Computed values

a-InGaZnO (In:Ga:Zn = 3:2:1), In atom (bonded to 6 O; 2.09 Å from the defect) at an O vacancy (charge +2; the missing O was bonded to 1 In and 2 Ga; nearest metals Ga at 1.9 Å, Ga at 2.1 Å, In at 2.1 Å, In at 3.3 Å and Ga at 3.5 Å) by HSE06 on r2SCAN geometries (remark: such values missed their lab check, which had only other elements; a learned potential made the glass; includes a lasting rearrangement of the glass) → indium-115 quadrupolar coupling C_Q 222 MHz